Formula & Theory & Remark & Result \\
\hline
Fm-3m AcH2(111) on Fm-3m Cu(111) & r²SCAN+rVV10 & - & work of separation 2.01 J/m²; shortest distance across 1.75 Å; contact potential -2.73 eV \\
TiSi$_2$(111) [Fddd] with a Rh(111) overlayer & r²SCAN+rVV10 & - & work of separation 4.49 J/m²; shortest distance across 2.20 Å; contact potential 0.606 eV \\
Fm-3m DyH2(110) on Fm-3m CaS(100) & r²SCAN+rVV10 & this method failed a lab check: work of separation & work of separation 0.727 J/m² \\
ScAlO$_3$(100) with a Ba$_2$OTe(001) overlayer & r²SCAN+rVV10 & - & work of separation 0.573 J/m²; shortest distance across 2.85 Å; interface dipole -0.480 eV \\
ZnSb$_2$O$_6$(100) with an IrO$_2$(110) overlayer, coincidence cell 3 & r²SCAN+rVV10 & this method failed a lab check: work of separation & work of separation 1.43 J/m² \\
GeSe(100) with a BiCuS$_2$(001) overlayer & r²SCAN+rVV10 & - & work of separation 0.413 J/m²; shortest distance across 2.45 Å; interface dipole 0.297 eV \\
Hf(0001) on K-ended KMgF3(001) (cubic perovskite structure) & r²SCAN+rVV10 & this method failed a lab check: a work of adhesion's change between two substrates & work of separation 0.440 J/m²; work of adhesion (at most twice the metal's surface energy) 0.444 J/m²; contact angle 143 degrees \\
Zn(0001) with a Ni$_2$Si(100) overlayer & r²SCAN+rVV10 & - & work of separation 2.60 J/m²; shortest distance across 2.35 Å; contact potential 0.404 eV \\
TlErS$_2$(0001) with a GaAs(111)A overlayer, coincidence cell 2 & r²SCAN+rVV10 & - & work of separation 0.308 J/m²; shortest distance across 2.84 Å; interface dipole 0.286 eV \\
BP(110) with a LaPt$_2$(110) overlayer & r²SCAN+rVV10 & this method failed a lab check: work of separation & work of separation 2.48 J/m² \\
rhombohedral Al$_2$O$_3$(0001) with a Sr$_3$V$_2$O$_8$(0001) overlayer & r²SCAN+rVV10 & - & work of separation 2.01 J/m²; shortest distance across 1.80 Å; interface dipole -1.79 eV \\
Fm-3m RbF(100) on Pnma SrSnO3(010) & r²SCAN+rVV10 & - & work of separation 1.71 J/m²; shortest distance across 2.15 Å; interface dipole -2.38 eV \\
GaSb(110) with an InGaSb$_2$(100) [zincblende (110)] overlayer & r²SCAN+rVV10 & - & work of separation 1.31 J/m²; shortest distance across 2.63 Å; interface dipole 0.0240 eV \\
Nb$_2$O$_5$(111) with a cubic C(100) overlayer & r²SCAN+rVV10 & - & work of separation 1.36 J/m²; shortest distance across 1.38 Å; interface dipole 0.682 eV \\
tetragonal BaTiO$_3$(110) with a BiInO$_3$(100) overlayer & r²SCAN+rVV10 & - & work of separation 2.30 J/m²; shortest distance across 2.01 Å; interface dipole 0.174 eV \\
Nb$_3$Au(110) with a PtCoO$_2$(0001) overlayer, coincidence cell 2 & r²SCAN+rVV10 & - & work of separation 6.77 J/m²; shortest distance across 2.51 Å; contact potential 0.969 eV \\